Calculated properties

Calculations on the aqueous conversion of [Hf(HO2)2(O2)(OH)2]²⁻ (distorted pentagonal bipyramidal, singlet, ligand bound by 4 O and 1 OH, protonated at O and coordinated O) to [Hf(HO2)(O2)2(OH)]²⁻ (pentagonal bipyramidal, singlet, ligand bound by 5 O and 1 OH, protonated at coordinated O) (balanced by liquid water; ligand, in any protonation state: peroxide) with LC-ωPBE-D3(BJ)/SMD//B3LYP-D4 with no outer waters (remark: not checked against measurements) yield a standard Gibbs energy change at 25 °C of -1.4 kJ/mol.
Calculations on an isolated neutral Mo–Pb atom pair (lowest state found, E(AB) − E(A) − E(B)) with scalar-relativistic ωB97M-V (remark: not checked against measurements) yield an interaction energy (0.9 Å apart) of 462.3 eV and an interaction energy (1 Å apart) of 292.4 eV.
With HISS, we obtain for nitrogen incorporated in place of oxygen in an amorphous oxide of In, Ga and Zn in the atomic ratio 3:1:2 (at the position of a host O atom formerly bound to In (2.08 Å), In (2.09 Å) and In (2.12 Å)) (remark: a learned potential made the glass; not checked against measurements, and a related check on crystals missed; one site in one model) a transition level below conduction band (+1/-1) of 1.02 eV and a transition level above valence band (+1/-1) of 2.03 eV.
Calculations on the gas-phase dissociative electron attachment e⁻ + Ta(NEt)Br3 → TaBr3 + NEt⁻ with B2GP-PLYP-D3(BJ)//ωB97X-D3(BJ) (remark: not checked against measurements; a ground state's spin is unsure) yield a thermochemical threshold energy at 0 K of 6.49 eV.
Calculations on the gas-phase abstraction Mo(PhEt)2 + OH → Mo(cyclo[C(CHCH3)CHCHCHCHCH])(PhEt) + H2O (PhEt: ethylbenzene) with transition-state theory with Eckart tunneling on ωB97M-V//ωB97X-D3(BJ) (remark: not checked against measurements; in ωB97M-V at 300 °C it's limited by collisions, so only an upper bound; overstated, as the saddle lies below the reactants) yield a log10 of the rate constant in cm³ molecule⁻¹ s⁻¹ (100 °C, high-pressure limit) of -9.3, a log10 of the rate constant in cm³ molecule⁻¹ s⁻¹ (200 °C, high-pressure limit) of -9.2, a log10 of the rate constant in cm³ molecule⁻¹ s⁻¹ (300 °C, high-pressure limit) of -9.2 and a log10 of the rate constant in cm³ molecule⁻¹ s⁻¹ (400 °C, high-pressure limit) of -9.1.
With r2SCAN on r2SCAN+rVV10 geometries, we obtain for the reaction Si-O + NH3 → Si-NH2 + H-O of one molecule with one Si-O bond in H-free amorphous silicon oxycarbide with 9 at.% C (Si42C10O64 model) (one typical bond, r = 1.66 Å, θ(Si–O–Si) = 129°, nearest neighbors of attacked Si: 3 O and 1 C, of leaving O: 2 Si) (remark: the same calculation in r2SCAN+rVV10 missed its lab check on reaction energies; the glass is a bond-switching model) a reaction energy (from the free gas and the empty glass, negative if favourable) of 1.20 eV.
Calculations on Li on Al's site in alpha-Al2O3 (space group R-3c) (charge -2, no free-carrier scattering, 1e20 defects/cm³, averaged over directions) with r2SCAN + T-matrix and Boltzmann transport (remark: this method missed its lab check on dopants that give free carriers; the defect's scattering is probably a little low) yield a reduction of the lattice thermal conductivity at 300 K of 11 % and an added thermal resistivity at 300 K of 3.1 m K/kW.
With rev-vdW-DF2, we obtain for *CH3C(O)CHCHCHCH + *O → *CH3C(O)CHCHCHC + *OH on Ru(0001) (remark: not checked against measurements) a reaction energy (each species adsorbed separately) of 0.38 eV.
With r2SCAN with semicore states, we obtain for a Ga atom (bonded to 4 O at 1.81 to 1.85 Å) in amorphous In-Ga-Zn oxide (In:Ga:Zn = 5:1:3) (defect-free, quenched sample 1) (remark: such values missed their lab check; a learned potential made the glass) a quadrupole coupling C_Q of ⁷¹Ga of -13.9 MHz.
Calculations on Ga-site Ir (Ir_Ga) in gallium nitride (GaN) (1E20 defects/cc, defect charge +2, free-carrier scattering off) with PBEsol (partly with r2SCAN force constants) + T-matrix and Boltzmann transport (remark: the same calculation in r2SCAN missed its lab check on dopants that give free carriers; the defect's scattering is probably a little low; from a small supercell, whose images affect the defect strongly) yield a mean phonon-defect scattering rate from the force-constant change alone (1 THz) of 0.039 ns⁻¹, a mean phonon-defect scattering rate from the force-constant change alone (1.5 THz) of 0.24 ns⁻¹, a mean phonon-defect scattering rate from the force-constant change alone (2 THz) of 0.97 ns⁻¹, a mean phonon-defect scattering rate from the force-constant change alone (3 THz) of 21 ns⁻¹, a mean phonon-defect scattering rate from the force-constant change alone (4 THz) of 71 ns⁻¹ and a mean phonon-defect scattering rate from the force-constant change alone (6 THz) of 48 ns⁻¹.
With r2SCAN+rVV10, we obtain for a single In adatom on a free monolayer of MoS2, with one top S in 16 missing (adsorbed without reacting with the surface) (remark: this method missed its lab check) a binding energy against the free atom (positive if bound) of 2.63 eV.
With HSE06-D3(BJ)//r2SCAN+rVV10, we obtain for the reaction Hf* + 4 F* + 2 Zn(C2H5)2(g) → Hf vacancy + HfF2(C2H5)2(g) + 2 ZnF(C2H5)(g) at a top Hf atom (originally bonded to 5 F and 1 O) on a-HfO2 with 6.7 F/nm² (1.19 nm² surface cell) (remark: r2SCAN+rVV10 missed its lab check on which materials etch; one patch of a glass that a learned potential made; the surface is metastable, as it has a lower form) an overall reaction energy per atom removed of 6.17 eV.
With harmonic transition-state theory on rev-vdW-DF2, we obtain for the reaction CCHCHCHCHCC* + O* → CCCHCHCHCC* + OH* on Mo(110) (remark: this method missed its lab check on barriers) a log10 of the forward rate constant in s⁻¹ (200 °C, per site at unit coverages) of -6.7, a log10 of the forward rate constant in s⁻¹ (300 °C, per site at unit coverages) of -3.2, a log10 of the forward rate constant in s⁻¹ (400 °C, per site at unit coverages) of -0.7 and a log10 of the backward rate constant in s⁻¹ (300 °C, per site at unit coverages) of 4.3.
With PBEsol ΔSCF on r2SCAN+rVV10 geometries, we obtain for a surface Al atom (bonded to 3 N; 0.9 Å below the adsorbate-free surface's top heavy atom) beside reacted NF3 (split into N (on N) and 3 × F (on Al)) on AlN(10-10) (clean surface) (adsorbed at a surface density of 1.08 × 10¹⁴ per cm²) (remark: its lab check passed, but had no case like this; other products may be lower) a core-level Al 2p3/2 binding-energy shift (relative to the substrate's own line) of 0.68 eV.
With optB88-vdW//rev-vdW-DF2, we obtain for breakdown of Ti(C6H6)(NH3) already adsorbed on N/Ti-terminated TiN(100) into Ti(C6H6)* and NH3* (remark: the same calculation in rev-vdW-DF2 missed its lab check; the saddle has no imaginary mode on a rigid slab) an activation barrier from the adsorbed reactant of 0.22 eV.
Calculations on Co(0001): SiH2OC(CH3)(CHC(CH3)(O))* -> SiHOC(CH3)(CHC(CH3)(O))* + H* with harmonic transition-state theory on RPBE//rev-vdW-DF2 (remark: the barrier may be far too high, as the path may not begin at the reactant's lowest pose) yield a log10 of the forward rate constant in s⁻¹ (200 °C) of 11.3, a log10 of the forward rate constant in s⁻¹ (300 °C) of 11.7, a log10 of the forward rate constant in s⁻¹ (400 °C) of 12.0 and a log10 of the backward rate constant in s⁻¹ (300 °C, per site at unit coverages) of 10.4.
Calculations on the gas-phase reaction FeCpH(CO)2 → FeCp(CO)2 + H with CCSD(T)//PBE0-D3(BJ) (remark: not checked against measurements; a large T1 diagnostic) yield a bond dissociation enthalpy at 298 K of 285.7 kJ/mol.
Calculations on gaseous CF3CF=CH2 (name: 2,3,3,3-tetrafluoropropene) with CCSD(T)//ωB97X-D3(BJ) (remark: the ion is at best metastable) yield an adiabatic electron affinity of -0.49 eV.
Calculations on the elementary step SiHOH* → OH* + SiH* on the Ru/Si-terminated (110) surface of RuSi in the CsCl structure type with RPBE//rev-vdW-DF2 yield an activation barrier from the adsorbed reactant of 1.22 eV.
Calculations on the removal of one hydrogen atom from an isolated Ge2H6 molecule to leave GeH2(GeH3) with PBE0-D3(BJ)//ωB97X-D3(BJ) (remark: not checked against measurements) yield a bond dissociation energy at 0 K of 3.36 eV.
Calculations on amorphous gallium zinc oxide (1:2 Ga:Zn) with one O replaced by N (O site originally coordinated by Ga (1.82 Å) and two Zn (1.92 and 1.99 Å)) with HSE06 (relaxed in HSE06) (remark: a learned potential made the glass; not checked against measurements, and a related check on crystals missed; one site in one model) yield a transition level below conduction band (+1/0) of 1.87 eV, a transition level below conduction band (0/-1) of 0.84 eV, a transition level above valence band (+1/-1) of 1.42 eV, a transition level above valence band (+1/0) of 0.90 eV and a transition level above valence band (0/-1) of 1.93 eV.
With DFT (PBEsol), we obtain for the P21/c monoclinic phase of ZrO2 with Yb dopants at 12.5% of cation sites and charge-neutralizing O vacancies at 3.12% of sites (fully relaxed, single Zr28Yb4O62 SQS) (remark: not checked against measurements) a shortest edge of the pseudocubic cell of 5.168 Å, a middle edge of the pseudocubic cell of 5.227 Å and a longest edge of the pseudocubic cell of 5.306 Å.
With r2SCAN-D4//ωB97X-D3(BJ), we obtain for the polar dissociation of an isolated NiCl2(C2H4) molecule to NiCl2⁻ and C2H4⁺ by electron impact (remark: not checked against measurements) a thermochemical threshold energy at 0 K of 8.19 eV.
Calculations on atomic Si adsorbed on Co/Si-terminated CoSi(100) with rev-vdW-DF2 yield a net Bader charge on the adsorbate of 0.14 e, a work function change on adsorption (one adsorbate per 1.17 nm²) of 0.08 eV and a highest harmonic wavenumber of the adsorbate of 292 cm-1.